DFT results

wurtzite InSb(10-10), 7.9 Å film; LDA; IP: 4.75 eV [experiment: InSb (F-43m): ionisation energy = 4.8 eV (photoemission threshold)]
As1 Ga1 In1 P1(11-20) (R3m), 10.4 Å film; PBEsol+D3(BJ); IP: 5.00 eV
BaSrBiCl (P4/mmm), (110) surface, 9.9 Å film; PBEsol; IP: 3.18 eV
cubic GeTe(100) (Fm-3m), 12.0 Å film; PBEsol; IP: 4.24 eV
KNO3-III(11-20), 8.3 Å film; r²SCAN; IP: 6.41 eV
chloromagnesite (MgCl2), atomically thin sheet, 3 layers; PBEsol+D3; IP: 8.39 eV
ordered Ge0.5Si0.5O2(100) (Pmn21), 8.3 Å film; LDA; IP: 7.17 eV
Hf1 S4 Sn1 (P2/m), atomically thin sheet, 1 layer; PBE+D3(BJ); IP: 6.53 eV
Bi1 In1 Se2 Te1 (R3m), atomically thin sheet, 3 layers; r²SCAN+D4 (remark: doubtful); IP: 5.58 eV
O3 Tl1 V1(010) (Pbcm), 5.5 Å film; AM05; IP: 6.87 eV
ordered Mg0.4Zn0.6Te(010) (R3m), 6.6 Å film; PBE+D3; IP: 5.44 eV
B2 N1 P1(11-20) (R3m), 7.2 Å film; PBEsol; IP: 5.03 eV
Ca2NH (P-3m1), (11-20) surface, 10.4 Å film; HSE06@PBE; IP: 3.23 eV
β-InSe, atomically thin sheet, 3 layers; PBE+D3; IP: 5.51 eV
In2PAs (I-42d), (110) surface, 8.5 Å film; HSE06@PBE; IP: 5.39 eV
Bi1 Sb1 Se1 Te2 (P2/m), atomically thin sheet, 1 layer; HSE06; IP: 5.35 eV